Computed values

formula	case	theory	remark	¹⁷O quadrupole coupling constant (C_Q) [MHz]
low-density amorphous InGaZnO4 (4.75 g/cm³)	O atom (bonded to 3 In and 1 Zn; 3.17 Å from the defect) at interstitial H (charge +1; as a hydroxyl; nearest metals Zn at 2.5 Å, Ga at 2.6 Å, Zn at 2.6 Å, In at 2.6 Å and In at 2.8 Å)	HSE06 on r²SCAN geometries	such values missed their lab check; a learned potential made the glass	-1.00